{"compound": "Hf3Co2Ge4", "space_group": "No. 12", "method": "DFT (LDA)", "DOS within ~0.2 eV of E_F [states/eV per atom]": 0.596}